Computed values

pristine α-Al2O3(0001), reaction Al* + MoF6(g) → [1 Mo in Al's place, with 3 F adsorbed]* + AlF3(g) at a top Al atom (originally bonded to 3 O), in-plane supercell area: 1.37 nm2 by rev-vdW-DF2//r2SCAN+rVV10 (remark: not checked against measurements) → reaction energy ΔE of the surface conversion -4.14 eV
bare wz-ZnO(10-10), reaction Zn* + In(CH3)3(g) → [1 In in Zn's place, with 1 CH3 adsorbed]* + Zn(CH3)2(g) at a top Zn atom (originally bonded to 3 O), in-plane supercell area: 1.34 nm2 by r2SCAN+rVV10 (remark: not checked against measurements) → reaction energy ΔE of the surface conversion -0.99 eV
uncovered monoclinic HfO2 (-111), reaction Hf* + 2 AlCl3(g) → [2 Al in Hf's place, with 2 Cl adsorbed]* + HfCl4(g) at a top Hf atom (originally bonded to 6 O), in-plane supercell area: 1.31 nm2 by HSE06-D3(BJ)//r2SCAN+rVV10 (remark: not checked against measurements) → reaction energy ΔE of the surface conversion -3.30 eV